When a neutral vacancy on the zinc sublattice (5-fold site) in Ca2Cu4Zn3Al (P-4m2, tetragonal) (30-atom cell, chemical potentials of the pure elements) is calculated with PET-OMat-S (machine-learned potential), the defect formation energy is 0.8 eV. We ran PBEsol on TiPt2 (Immm, orthorhombic) and found that its mean density of states in a window of roughly ±0.2 eV centred on E_F is 0.642 states/eV per atom, its mean Fermi velocity ⟨v_F⟩ is 4.343 10⁵ m/s, its isotropic shear modulus μ (Hill approximation) is 93.54 GPa, its polycrystalline Young's modulus (Hill) is 248.8 GPa, its Hill-averaged Poisson ratio is 0.330 and its longitudinal sound velocity v_l (polycrystalline) is 4.767 km/s. When a (311) slab of IrSn2 (Fm-3m, cubic) (9.6 Å thick film) is calculated with r2SCAN, the work function is 4.7 eV. We ran PBEsol on Sn2GeN4 (Imma, orthorhombic) and found that its m_h* (harmonic average over directions) is 0.829 m₀, its isotropic shear modulus μ (Hill approximation) is 107.4 GPa, its polycrystalline Young's modulus (Hill) is 270.8 GPa, its highest zone-center phonon frequency of the computed cell is 762.9 cm^-1, its Hill-averaged Poisson ratio is 0.261 and its hardness (Vickers, empirical estimate) is 16.21 GPa. When a neutral N interstitial in MnFe8Pt2Pd (Pm) (24-atom cell, from the pure elements) is calculated with PBEsol (remark: not the ground state), the defect formation energy is -1.5 eV. When a tin-on-gallium substitution (14-fold site) in ScRuGa3 (Pm-3m, cubic) (1 in every 18 substituted) is calculated with PBEsol, the ΔE_sub is -0.1 eV. When In6AlP5Sb2 (R3m, rhombohedral) is calculated with MACE-MPA-0 (machine-learned potential), the K_0 is 57 GPa. When a (001) slab of BaPd4B (Pnma, orthorhombic) (11.9 Å thick film) is calculated with r2SCAN, the mean density of states in a window of roughly ±0.2 eV centred on E_F is 0.245 states/eV per atom. We ran r2SCAN on ZrIrAs (P-62m, hexagonal) (remark: doubtful: it includes the strain energy of another functional's geometry) and found that its ΔE_f is -0.9 eV/atom. We ran r²SCAN+SOC on a neutral N interstitial in IrAlO4 (I41md) (48-atom cell) and found that its mean density of states in a window of roughly ±0.4 eV centred on E_F is 0.301 states/eV per atom. We ran HSE06 on YIn3Te4 (R-3m, rhombohedral) and found that its mean density of states in a window of roughly ±0.4 eV centred on E_F is 0.217 states/eV per atom. We ran MACE-MPA-0 (machine-learned potential) on Ba3Sb2P (P-62m, hexagonal) and found that its isotropic shear modulus μ (Hill approximation) is 16.18 GPa, its polycrystalline Young's modulus (Hill) is 41.43 GPa, its elastic modulus C11 is 51.07 GPa, its elastic modulus C12 is 23.76 GPa, its elastic modulus C13 is 20.40 GPa and its elastic modulus C33 is 51.56 GPa. When half-Heusler HoAuPb is calculated with HSE06, the magnetic moment is 1.1 Bohr magnetons per atom. We ran r2SCAN on Al substituting for Ge in La2NiGeO6 (C2/m) (1 in 4) (remark: not the ground state) and found that its ΔE_sub is -2.5 eV. We ran vdW-DF3-opt2 on NaLiBeGeSe4 (I-4, tetragonal) and found that its volume is 23 Å^3/atom. When Cr (Im-3m, cubic) is calculated with HSEsol, the mean density of states in a window of roughly ±0.4 eV centred on E_F is 0.426 states/eV per atom. We ran HSE06 on ordered AlAs0.5Sb0.5 (P3m1, trigonal) and found that its calculated band gap is 1.2 eV. We ran PBEsol on ZnTa2N4 (Fd-3m, cubic) and found that its isotropic shear modulus μ (Hill approximation) is 120.7 GPa, its polycrystalline Young's modulus (Hill) is 306.5 GPa, its elastic modulus C11 is 344.2 GPa, its elastic modulus C12 is 160.3 GPa, its elastic modulus C44 is 144.8 GPa and its Hill-averaged Poisson ratio is 0.270. When a (11-20) slab of SrHOCl (P63mc, hexagonal) (6.2 Å thick film) is calculated with r²SCAN+D4, the ionization energy is 6.0 eV. We ran optB88-vdW on a neutral vacancy on the palladium sublattice (site 3 of 3) in Pd3NiSe6 (R3, rhombohedral) (simulation box of 30 atoms) and found that its mean density of states in a window of roughly ±0.4 eV centred on E_F is 0.569 states/eV per atom. When gamma-Ti3O5 is calculated with GFN1-xTB (tight binding), the mean density of states in a window of roughly ±0.4 eV centred on E_F is 1.381 states/eV per atom. When Ga3AlP2As2 (Pm) is calculated with PBEsol, the calculated widest gap in the density of states around E_F is 1.209 eV and the calculated E_gap (HOMO-LUMO) is 1.209 eV. When a neutral vacancy on the magnesium sublattice (next to 12 Mg) in Mg7In (Fm-3m, cubic) (supercell of 64 atoms, under magnesium-rich conditions) is calculated with MS-PBEl (remark: doubtful), the defect formation energy is 1.1 eV. We ran PBEsol+DMFT on the (110) surface of CoNi2Sn4 (C2/m) (7.6 Å film) and found that its calculated band gap is 0.0 eV.